Computed values

Calculations on TiMo2S3Se3 (Cm) with r2SCAN+D3(BJ) yield a volume of 19.5 Å³ per atom.
Calculations on MoBr2Cl2 (C2/m) with rVV10 yield a volume of 25.4 Å³ per atom.